Calculated properties

hexagonal β-CuCNS, Rh incorporated on the Cu sublattice (RhCu), x_Rh = 5.56%
functional: r²SCAN
cell length a: 3.781 Å
cell parameter along the c axis: 10.97 Å
average nearest-neighbor distance at the doped site: 2.072 Å
atomic volume change ΔΩ/Ω0: 0.088 %